Computed values

Task: estimate the r2SCAN0 result for Cd2S3Zn (Cc, No. 9).
Answer: theoretical band gap 3.5 eV

Q: What does DFT-r2SCAN give for Ir3Ge7-type Mo3Sb7 (under uniaxial strain of +2% in the [001] direction, other dimensions fixed)?
A: The theoretical band gap is 0.0 eV.

Task: estimate the DFT-HSE06 result for AuNi2Ta2 (P4/mbm, No. 127).
Answer: theoretical band gap 0.0 eV

Task: estimate the DFT-HSE06 result for BaAs (P-6m2).
Answer: theoretical band gap 0.9 eV

Q: What does DFT (LDA) give for AlCrF6 (Fm-3m, No. 225) (at the lattice parameters of MoAlF6)?
A: The theoretical band gap is 0.9 eV.

Task: estimate the DFT-r2SCAN result for Ca2IrNi3P4 (P-4m2, No. 115).
Answer: theoretical band gap 0.0 eV

Q: What does AM05 give for InYZn (C2/m, No. 12)?
A: The theoretical band gap is 0.0 eV.

Task: estimate the HISS result for Cd2FeHgTe4 (Pmm2, No. 25) (+0.75% [010] uniaxial strain).
Answer: theoretical band gap 1.8 eV

Task: estimate the DFT-HSE06 result for Cd5HgS3Te3 (Cm, No. 8) (under biaxial strain of +1.6% in the (001) plane, other dimensions fixed).
Answer: theoretical band gap 1.1 eV

Task: estimate the HISS result for NiSbV (Pnma, No. 62) (at the lattice parameters of VNiAs).
Answer: theoretical band gap 0.0 eV

Task: estimate the DFT-HSE06 result for CsMg4Bi3 (P4/mmm).
Answer: theoretical band gap 1.2 eV

Q: What does DFT-PBEsol give for GeNi2Si3 (Pn-3m, No. 224)?
A: The theoretical band gap is 0.0 eV.

Q: What does HSE06+D3(BJ) give for C6H2F4O2 (P2_1/c, No. 14) (+3% equibiaxial strain in (010))?
A: The theoretical band gap is 4.3 eV.

Q: What does r2SCAN-L give for PbHg4S3Se2 (I4mm)?
A: The theoretical band gap is 0.0 eV.

Q: What does DFT-HSE06 give for Ge7PtSeTe7 (Cm, No. 8)?
A: The theoretical band gap is 0.0 eV.

Task: estimate the DFT-HSE06 result for LaO3Y (R-3, No. 148) (R-3 chemical order, 50% hetero-pairs) (remark: doubtful: a label or description may not fit the structure that was computed).
Answer: theoretical band gap 5.4 eV

Q: What does DFT-HSE06 give for Al5Au4 (P-1, No. 2)?
A: The theoretical band gap is 0.0 eV.

Q: What does DD-r2SCANH give for B2PSb (R3m, No. 160)?
A: The theoretical band gap is 0.9 eV.

Q: What does DFT-HSE06 give for Pb6SSe6TeZn2 (I4mm, No. 107)?
A: The theoretical band gap is 0.5 eV.

Q: What does optB88-vdW give for Mo3S7TaTe (P3m1, No. 156)?
A: The theoretical band gap is 0.0 eV.

Q: What does DFT-r2SCAN give for HgMgP4Pb2 (I-4, No. 82) (at the lattice parameters of MgHgSn2P4)?
A: The theoretical band gap is 0.2 eV.

Q: What does HSE12s give for Cu4GeHg2S8Si (Amm2, No. 38)?
A: The theoretical band gap is 1.5 eV.

Q: What does DFT-HSE06 give for AsB5N3P (Imm2, No. 44)?
A: The theoretical band gap is 1.3 eV.

Task: estimate the DFT-r2SCAN result for Mo4Nb2Ta3 (P-3m1, No. 164) (at the lattice parameters of Nb2W3Mo4).
Answer: theoretical band gap 0.0 eV

Task: estimate the DFT-PBEsol result for FeNi14Pt (Amm2, No. 38) (-1.5% equibiaxial strain in (100)).
Answer: theoretical band gap 0.0 eV

Q: What does DFT-HSE06 give for InGaSe2 (R-3m)?
A: The theoretical band gap is 0.0 eV.

Task: estimate the DFT-HSE06 result for NiAs-type AuSn.
Answer: theoretical band gap 0.0 eV
Experiment gives AuSn (P63/mmc) a band gap of 0 eV (B8_1, a metal, no gap).

Q: What does LAK give for BaHITe (P6_3mc, No. 186)?
A: The theoretical band gap is 2.7 eV.

Task: estimate the DFT-HSE06 result for Bi4Ta2O11 (P-1).
Answer: theoretical band gap 4.0 eV

Q: What does HSE06@PBE give for KLaO6Sn2 (I-42m, No. 121) (+1% equibiaxial strain in (001))?
A: The theoretical band gap is 3.2 eV.

Q: What does DFT-HSE06 give for AgScSe2 (P-42_1m, No. 113)?
A: The theoretical band gap is 1.5 eV.

Q: What does HSE06@PBE give for Hf2GeSiO8 (I-4)?
A: The theoretical band gap is 6.6 eV.